When Sr$_{2}$TeH$_{2}$ [I4/mmm] (lattice parameters set to Ca$_{2}$TeH$_{2}$ values) is calculated with DFT-HSE06, the calculated band-gap energy is 2.34 eV.